DFT results

With r2SCAN, we obtain for Nb3W2Mo (Amm2) a ρ(300 K) of 6 μΩ·cm. With PBEsol, we obtain for Mo4AlPt3 (Amm2) a ρ(300 K) of 44 μΩ·cm. With PBEsol, we obtain for LaGa3Al (I4mm) a ρ(300 K) of 25 μΩ·cm. With PBEsol, we obtain for infinite-layer CaCuO2 (+1.6% isotropic strain within the (110) plane) a ρ(300 K) of 7 μΩ·cm.